{"compound": "monoclinic ordered CdSb₀.₅As₁.₅", "space_group": "C2, No. 5", "method": "r2SCAN+rVV10 with the gap of HSE06, with independent particles", "extinction coefficient k of the film at 365 nm": 3.06, "Re(ñ) of the film at 365 nm": 3.59}
{"compound": "triclinic CaGe₄Se₅", "space_group": "P1, No. 1", "method": "r2SCAN+rVV10 with the gap of HSE06, with independent particles", "extinction coefficient k of the film at 365 nm": 2.86, "Re(ñ) of the film at 365 nm": 3.34}
{"compound": "orthorhombic AgGe₂P₃", "space_group": "Imm2, No. 44", "method": "r2SCAN, with independent particles", "extinction coefficient k of the film at 365 nm": 2.61, "Re(ñ) of the film at 365 nm": 3.63}
{"compound": "monoclinic VWP₄", "space_group": "Cm, No. 8", "method": "r2SCAN, with independent particles", "extinction coefficient k of the film at 365 nm": 2.19, "Re(ñ) of the film at 365 nm": 4.24}